Computed values

Q: What does r2SCAN meta-GGA give for Mn2CoIrNi5 (space group Cm)?
A: The near-Fermi-level density of states (DOS, window half-width ≈ 0.4 eV) is 0.853 states/eV per atom, the near-EF spin polarization is -36.94 %, the highest spin moment of any atom is 3.649 Bohr magnetons and the excess enthalpy over a mechanical mixture of C2/m Mn2Co2Ni5 and C2/m Mn2Ir2Ni5 is -5.770 meV/atom.